DFT results

Within DFT (r2SCAN), interstitial H near the interface of amorphous ZrO2 on amorphous Al2O3 (3.3 Å into the amorphous ZrO2 from interface 1, bonded to 1 O at charge +1, bonded to 2 Zr at charge -1) (remark: one site in one model; the glass itself may hold the carrier; the same calculation in HSE06 missed its lab check) is found to have a transition level above valence band of amorphous ZrO2 (+1/-1) of 3.05 eV.
an O vacancy near the interface of amorphous ZrO2 on amorphous SiO2 (3.1 Å into the amorphous SiO2 from interface 1, at a site bonded to 2 Si) was studied in DFT (r2SCAN) (remark: one site in one model; a metastable level in HSE06; the same calculation in HSE06 missed its lab check), where its transition level above valence band of amorphous ZrO2 (+2/+1) equals 2.44 eV and its transition level above valence band of amorphous ZrO2 (+1/0) equals 1.63 eV.